Relaxed structures from a DFT study of SiH3SiH2 adsorbed on Si-terminated TaSi2(10-12) precovered with 7.9 Br per nm²

They can include metastable forms and reference structures, such as a clean host or a free molecule. Learned potentials proposed many of the starting structures, and made any amorphous part.

A slab (Br12H5Si62Ta27), relaxed in rev-vdW-DF2 with the first 45 atoms held:
106
Lattice="14.3049 0 0 -4.6427 10.6756 0 0 0 25" pbc="T T F"
Si 10.787 1.638 6
Si 6.519 2.264 6.038
Si -0.298 5.197 6
Si 9.74 5.822 6.038
Si 2.923 8.755 6
Si -1.344 9.381 6.038
Si 13.721 0.529 6.488
Si 2.636 4.087 6.488
Si 5.857 7.646 6.488
Ta 8.317 0.564 6.88
Si 4.068 1.101 6.86
Ta 11.538 4.123 6.88
Si 7.289 4.66 6.86
Ta 0.454 7.681 6.88
Si 10.509 8.218 6.86
Ta 0.257 3.004 7.31
Ta 3.478 6.563 7.31
Ta 6.698 10.121 7.31
Ta 1.67 0.107 7.74
Ta 4.891 3.665 7.74
Ta 8.112 7.224 7.74
Si 9.069 3.049 7.759
Si -2.015 6.607 7.759
Si 1.205 10.166 7.759
Si 12.182 1.921 8.132
Si 1.098 5.48 8.132
Si 4.319 9.038 8.132
Si 6.761 2.045 8.581
Si 2.493 2.671 8.62
Si 9.981 5.604 8.581
Si 5.714 6.229 8.62
Si -1.103 9.162 8.581
Si 8.935 9.788 8.62
Si 9.695 0.936 9.069
Si -1.389 4.494 9.069
Si 1.831 8.053 9.069
Si 0.042 1.508 9.442
Si 3.263 5.067 9.442
Si 6.483 8.625 9.442
Ta 4.291 0.971 9.461
Ta 7.512 4.53 9.461
Ta 10.733 8.088 9.461
Ta 10.536 3.411 9.891
Ta -0.548 6.97 9.891
Ta 2.672 10.528 9.891
Ta 0.853 4.039 10.231
Ta 11.958 0.509 10.306
Si 5.053 3.471 10.296
Si 8.268 7.016 10.326
Ta 4.093 7.622 10.317
Si -2.779 10.585 10.357
Si 8.178 2.319 10.68
Si 11.372 5.869 10.697
Si 0.283 9.427 10.687
Si 2.744 2.468 11.114
Si 4.917 10.21 11.139
Si 12.766 3.054 11.314
Si 5.896 6.019 11.268
Si 1.682 6.618 11.259
Si 9.149 9.575 11.266
Si 5.66 1.356 11.697
Si 8.88 4.89 11.722
Si -2.203 8.503 11.791
Ta 0.366 1.438 12.049
Ta 3.501 4.913 11.951
Ta 6.737 8.562 11.962
Si 2.432 8.996 12.048
Si 10.393 1.968 12.13
Si -0.804 5.478 12.12
Ta 6.516 3.761 12.392
Ta 9.762 7.297 12.416
Ta 3.239 0.307 12.6
Ta 7.932 0.806 12.781
Si 1.113 4.305 12.788
Si 11.965 0.366 12.947
Ta 11.11 4.446 12.861
Ta 0.079 7.98 12.856
Si 4.43 8.001 12.925
Si 4.21 2.748 13.194
Si 7.366 6.338 13.262
Si -3.798 9.848 13.287
Si 8.764 3.109 13.49
Si 0.957 10.308 13.451
Si -2.25 6.738 13.681
Si 5.257 10.108 13.84
Si 1.935 2.409 13.955
Si 13.49 1.497 14.32
Br 3.818 6.197 14.282
H 9.418 7.23 14.32
H 7.912 9.088 14.682
Br -1.544 3.642 14.912
Br 5.64 3.391 15.02
Si 9.33 8.716 14.962
Br 0.908 7.522 15.176
Br -1.75 10.335 15.223
Br 6.87 0.267 15.275
Br 9.605 4.242 15.299
Br 6.961 6.481 15.55
Br -2.25 6.792 15.995
Br 1.971 3.092 16.113
Br 5.527 9.842 16.093
Br 13.558 0.764 16.461
Si 9.518 8.251 17.276
H 9.545 6.793 17.571
H 8.257 8.817 17.848
H -3.614 8.95 17.872

A slab (Br12H5Si62Ta27), relaxed in rev-vdW-DF2 with the first 45 atoms held:
106
Lattice="14.3049 0 0 -4.6427 10.6756 0 0 0 25" pbc="T T F"
Si 10.787 1.638 6
Si 6.519 2.264 6.038
Si -0.298 5.197 6
Si 9.74 5.822 6.038
Si 2.923 8.755 6
Si -1.344 9.381 6.038
Si 13.721 0.529 6.488
Si 2.636 4.087 6.488
Si 5.857 7.646 6.488
Ta 8.317 0.564 6.88
Si 4.068 1.101 6.86
Ta 11.538 4.123 6.88
Si 7.289 4.66 6.86
Ta 0.454 7.681 6.88
Si 10.509 8.218 6.86
Ta 0.257 3.004 7.31
Ta 3.478 6.563 7.31
Ta 6.698 10.121 7.31
Ta 1.67 0.107 7.74
Ta 4.891 3.665 7.74
Ta 8.112 7.224 7.74
Si 9.069 3.049 7.759
Si -2.015 6.607 7.759
Si 1.205 10.166 7.759
Si 12.182 1.921 8.132
Si 1.098 5.48 8.132
Si 4.319 9.038 8.132
Si 6.761 2.045 8.581
Si 2.493 2.671 8.62
Si 9.981 5.604 8.581
Si 5.714 6.229 8.62
Si -1.103 9.162 8.581
Si 8.935 9.788 8.62
Si 9.695 0.936 9.069
Si -1.389 4.494 9.069
Si 1.831 8.053 9.069
Si 0.042 1.508 9.442
Si 3.263 5.067 9.442
Si 6.483 8.625 9.442
Ta 4.291 0.971 9.461
Ta 7.512 4.53 9.461
Ta 10.733 8.088 9.461
Ta 10.536 3.411 9.891
Ta -0.548 6.97 9.891
Ta 2.672 10.528 9.891
Ta 11.938 0.524 10.291
Si 5.039 3.452 10.303
Si 8.302 7.015 10.333
Ta 4.076 7.637 10.271
Si -2.812 10.548 10.31
Ta 0.873 4.08 10.35
Si 8.127 2.333 10.671
Si 11.372 5.873 10.68
Si 0.32 9.408 10.719
Si 9.111 9.537 11.132
Si 12.807 3.129 11.214
Si 5.93 6.024 11.195
Si 1.701 6.667 11.155
Si 4.957 10.233 11.154
Si 2.645 2.437 11.292
Si 5.659 1.37 11.717
Si 8.832 4.933 11.804
Si -2.132 8.409 11.786
Ta 3.554 4.991 11.931
Ta 0.242 1.323 11.993
Ta 6.724 8.56 12.006
Si 10.204 1.916 12.054
Si -0.82 5.506 12.155
Si 2.566 9.016 12.175
Ta 3.297 0.187 12.412
Ta 6.511 3.803 12.377
Ta 9.815 7.32 12.448
Ta 7.908 0.853 12.777
Ta 11.107 4.421 12.804
Si 4.406 7.49 12.832
Ta 0.191 7.926 12.944
Si 1.257 4.639 12.998
Si 12.227 1.79 13.134
Si 7.361 6.422 13.22
Si -3.734 9.78 13.166
Si 4.165 2.756 13.259
Si 0.946 10.323 13.479
Si 8.789 3.139 13.683
Si 5.029 9.826 13.724
Si 8.11 10.2 13.654
Si -2.205 6.698 13.785
Si 2.391 6.626 13.864
Br 0.841 2.663 14.274
Br 6.118 5.128 14.758
Br 8.97 6.94 15.021
Br -2.29 10.35 14.973
Br 12.021 3.317 15.06
Br 6.772 0.554 15.242
Br 4.026 2.713 15.555
Br 0.268 8.222 15.562
Br 5.113 9.226 15.926
Br 8.439 10.412 15.926
Br 8.785 3.275 15.982
Br 3.004 6.208 16.005
Si -2.259 6.475 16.202
H 0.449 4.742 16.374
H 10.862 5.6 16.472
H -2.577 7.81 16.799
Si -0.507 5.379 17.32
H -1.135 4.293 18.139
H 0.231 6.308 18.225

A slab (Br12H5Si62Ta27), relaxed in rev-vdW-DF2 with the first 45 atoms held:
106
Lattice="14.3049 0 0 -4.6427 10.6756 0 0 0 25" pbc="T T F"
Si 10.787 1.638 6
Si 6.519 2.264 6.038
Si -0.298 5.197 6
Si 9.74 5.822 6.038
Si 2.923 8.755 6
Si -1.344 9.381 6.038
Si 13.721 0.529 6.488
Si 2.636 4.087 6.488
Si 5.857 7.646 6.488
Ta 8.317 0.564 6.88
Si 4.068 1.101 6.86
Ta 11.538 4.123 6.88
Si 7.289 4.66 6.86
Ta 0.454 7.681 6.88
Si 10.509 8.218 6.86
Ta 0.257 3.004 7.31
Ta 3.478 6.563 7.31
Ta 6.698 10.121 7.31
Ta 1.67 0.107 7.74
Ta 4.891 3.665 7.74
Ta 8.112 7.224 7.74
Si 9.069 3.049 7.759
Si -2.015 6.607 7.759
Si 1.205 10.166 7.759
Si 12.182 1.921 8.132
Si 1.098 5.48 8.132
Si 4.319 9.038 8.132
Si 6.761 2.045 8.581
Si 2.493 2.671 8.62
Si 9.981 5.604 8.581
Si 5.714 6.229 8.62
Si -1.103 9.162 8.581
Si 8.935 9.788 8.62
Si 9.695 0.936 9.069
Si -1.389 4.494 9.069
Si 1.831 8.053 9.069
Si 0.042 1.508 9.442
Si 3.263 5.067 9.442
Si 6.483 8.625 9.442
Ta 4.291 0.971 9.461
Ta 7.512 4.53 9.461
Ta 10.733 8.088 9.461
Ta 10.536 3.411 9.891
Ta -0.548 6.97 9.891
Ta 2.672 10.528 9.891
Ta 11.936 0.509 10.264
Si 5.051 3.432 10.314
Ta 0.853 4.07 10.291
Si 8.269 7.01 10.317
Ta 4.091 7.615 10.333
Si -2.779 10.574 10.337
Si 8.182 2.307 10.697
Si 11.342 5.892 10.687
Si 0.295 9.44 10.693
Si 2.664 2.405 11.131
Si 4.917 10.203 11.138
Si 12.818 3.102 11.162
Si 1.711 6.668 11.211
Si 9.153 9.589 11.24
Si 5.88 5.979 11.278
Si 5.703 1.323 11.732
Si 8.894 4.912 11.721
Si -2.246 8.499 11.779
Ta 0.265 1.422 12.015
Ta 3.461 4.876 11.994
Si -0.858 5.456 12.047
Ta 6.766 8.542 11.95
Si 10.392 1.927 12.175
Si 2.456 9.031 12.168
Ta 6.534 3.74 12.427
Ta 9.745 7.342 12.413
Ta 3.352 0.201 12.499
Si 12.187 0.363 12.836
Ta 11.15 4.414 12.795
Ta 0.034 7.988 12.797
Ta 8.01 0.862 12.854
Si 4.48 7.977 12.929
Si 4.114 2.655 13.169
Si 1.153 5.328 13.158
Si 7.39 6.308 13.278
Si -3.766 9.967 13.306
Si 8.797 3.231 13.59
Si -2.257 6.724 13.647
Si 12.845 2.64 13.735
Si 1.658 3.023 13.656
Si 1.101 10.268 13.729
Si 5.411 10.092 13.781
Br 4.082 6.138 14.32
H 9.464 7.303 14.365
H 7.907 9.144 14.717
Si 9.338 8.798 14.923
Br 5.532 3.15 14.989
Br 0.969 6.818 15.04
Br -1.907 10.416 15.056
Br 10.064 4.335 15.241
Br 8.339 1.484 15.458
Br 7.201 6.262 15.597
Br 12.807 1.853 15.912
Br 1.88 3.202 15.939
Br -2.228 6.896 15.965
Br 5.601 9.451 15.973
Br 1.255 10.023 16.013
Si 9.695 8.803 17.253
H -3.3 9.399 17.631
H 9.545 7.428 17.805
H 8.584 9.667 17.759

A slab (Br12H5Si62Ta27), relaxed in rev-vdW-DF2 with the first 45 atoms held:
106
Lattice="14.3049 0 0 -4.6427 10.6756 0 0 0 25" pbc="T T F"
Si 10.787 1.638 6
Si 6.519 2.264 6.038
Si -0.298 5.197 6
Si 9.74 5.822 6.038
Si 2.923 8.755 6
Si -1.344 9.381 6.038
Si 13.721 0.529 6.488
Si 2.636 4.087 6.488
Si 5.857 7.646 6.488
Ta 8.317 0.564 6.88
Si 4.068 1.101 6.86
Ta 11.538 4.123 6.88
Si 7.289 4.66 6.86
Ta 0.454 7.681 6.88
Si 10.509 8.218 6.86
Ta 0.257 3.004 7.31
Ta 3.478 6.563 7.31
Ta 6.698 10.121 7.31
Ta 1.67 0.107 7.74
Ta 4.891 3.665 7.74
Ta 8.112 7.224 7.74
Si 9.069 3.049 7.759
Si -2.015 6.607 7.759
Si 1.205 10.166 7.759
Si 12.182 1.921 8.132
Si 1.098 5.48 8.132
Si 4.319 9.038 8.132
Si 6.761 2.045 8.581
Si 2.493 2.671 8.62
Si 9.981 5.604 8.581
Si 5.714 6.229 8.62
Si -1.103 9.162 8.581
Si 8.935 9.788 8.62
Si 9.695 0.936 9.069
Si -1.389 4.494 9.069
Si 1.831 8.053 9.069
Si 0.042 1.508 9.442
Si 3.263 5.067 9.442
Si 6.483 8.625 9.442
Ta 4.291 0.971 9.461
Ta 7.512 4.53 9.461
Ta 10.733 8.088 9.461
Ta 10.536 3.411 9.891
Ta -0.548 6.97 9.891
Ta 2.672 10.528 9.891
Si 5.009 3.443 10.34
Ta 0.867 4.093 10.274
Si 8.217 7.009 10.298
Ta 4.071 7.629 10.32
Ta 11.96 0.522 10.36
Si -2.8 10.59 10.367
Si 11.395 5.856 10.646
Si 8.149 2.333 10.684
Si 0.294 9.418 10.715
Si 9.268 9.592 11.145
Si 4.91 10.21 11.143
Si 2.705 2.459 11.235
Si 5.901 5.995 11.219
Si 1.699 6.679 11.227
Si 12.835 3.04 11.275
Si 5.713 1.315 11.67
Si 8.837 4.888 11.653
Si -2.177 8.509 11.678
Ta 0.3 1.308 12.031
Si 10.261 1.92 12.021
Ta 3.438 4.935 12
Ta 6.779 8.595 12.037
Si -0.715 5.389 12.113
Si 2.389 9.103 12.096
Ta 3.456 0.262 12.45
Ta 6.532 3.78 12.429
Ta 9.73 7.263 12.357
Ta 7.984 0.898 12.804
Ta 11.111 4.434 12.8
Si 4.432 8.006 12.849
Si 1.033 3.653 12.874
Si 12.097 0.459 13.009
Ta 0.038 8.02 12.954
Si 7.33 6.424 13.273
Si 4.149 2.762 13.381
Si -2.291 6.735 13.397
Si 8.912 9.347 13.642
Si 8.869 3.274 13.658
Si 1.168 5.752 13.763
Si 5.246 10.128 13.848
H 5.726 3.075 13.941
H 10.054 8.104 13.953
Br 1.582 0.426 14.233
Si 11.922 2.498 14.379
Br 4.021 6.279 14.363
H 11.764 4.308 14.527
Si 9.479 5.641 14.509
Si 0.172 10.562 14.666
Si 7.224 4.708 14.781
Br 6.875 1.056 15.23
Br 1.485 8.606 15.193
Br -1.736 7.693 15.367
Br 3.585 3.164 15.592
H 9.884 6.038 15.894
Br 8.788 9.353 15.923
Br 10.083 2.345 15.956
Br -0.798 2.435 15.976
Br 1 5.424 16.026
Br 5.242 9.329 16.008
H 6.69 4.6 16.168
Br -0.731 10.615 16.781

A slab (Br12Si60Ta27), relaxed in rev-vdW-DF2 with the first 45 atoms held:
99
Lattice="14.3049 0 0 -4.6427 10.6756 0 0 0 25" pbc="T T F"
Si 10.787 1.638 6
Si 6.519 2.264 6.038
Si -0.298 5.197 6
Si 9.74 5.822 6.038
Si 2.923 8.755 6
Si -1.344 9.381 6.038
Si 13.721 0.529 6.488
Si 2.636 4.087 6.488
Si 5.857 7.646 6.488
Ta 8.317 0.564 6.88
Si 4.068 1.101 6.86
Ta 11.538 4.123 6.88
Si 7.289 4.66 6.86
Ta 0.454 7.681 6.88
Si 10.509 8.218 6.86
Ta 0.257 3.004 7.31
Ta 3.478 6.563 7.31
Ta 6.698 10.121 7.31
Ta 1.67 0.107 7.74
Ta 4.891 3.665 7.74
Ta 8.112 7.224 7.74
Si 9.069 3.049 7.759
Si -2.015 6.607 7.759
Si 1.205 10.166 7.759
Si 12.182 1.921 8.132
Si 1.098 5.48 8.132
Si 4.319 9.038 8.132
Si 6.761 2.045 8.581
Si 2.493 2.671 8.62
Si 9.981 5.604 8.581
Si 5.714 6.229 8.62
Si -1.103 9.162 8.581
Si 8.935 9.788 8.62
Si 9.695 0.936 9.069
Si -1.389 4.494 9.069
Si 1.831 8.053 9.069
Si 0.042 1.508 9.442
Si 3.263 5.067 9.442
Si 6.483 8.625 9.442
Ta 4.291 0.971 9.461
Ta 7.512 4.53 9.461
Ta 10.733 8.088 9.461
Ta 10.536 3.411 9.891
Ta -0.548 6.97 9.891
Ta 2.672 10.528 9.891
Ta 11.937 0.531 10.312
Si 5.042 3.442 10.317
Ta 0.877 4.061 10.336
Si 8.312 7.014 10.348
Ta 4.087 7.635 10.271
Si -2.819 10.571 10.305
Si 8.109 2.324 10.676
Si 11.356 5.874 10.7
Si 0.319 9.43 10.693
Si 1.717 6.652 11.126
Si 9.13 9.544 11.132
Si 12.813 3.121 11.198
Si 5.921 6.008 11.206
Si 4.942 10.224 11.158
Si 2.66 2.447 11.306
Si 5.64 1.35 11.749
Si -2.168 8.453 11.702
Si 8.874 4.907 11.833
Ta 3.545 4.99 11.945
Ta 0.263 1.323 11.985
Si -0.776 5.43 12.045
Ta 6.713 8.558 12.031
Si 10.162 1.904 12.06
Si 2.545 9.005 12.134
Ta 3.287 0.189 12.42
Ta 6.526 3.789 12.395
Ta 9.741 7.364 12.555
Ta 7.885 0.825 12.791
Si 4.367 7.458 12.85
Ta 0.129 7.89 12.802
Ta 11.168 4.381 12.861
Si 12.214 1.603 12.995
Si 1.252 4.586 12.98
Si 7.338 6.373 13.173
Si -3.705 9.806 13.198
Si 4.178 2.771 13.277
Si -2.224 6.724 13.47
Si 0.922 10.226 13.491
Si 8.797 3.09 13.729
Si 4.982 9.773 13.735
Si 8.199 10.072 13.734
Si 2.263 6.673 13.838
Br 0.725 2.701 14.311
Br 6.249 5.16 14.828
Br -2.261 10.471 15.015
Br 11.985 3.993 15.231
Br 9.298 6.853 15.155
Br 6.716 0.438 15.277
Br -0.918 7.355 15.288
Br 4.017 2.806 15.567
Br 5.084 9.121 15.928
Br 8.827 3.048 16.018
Br 8.409 10.393 15.986
Br 2.56 6.288 16.059
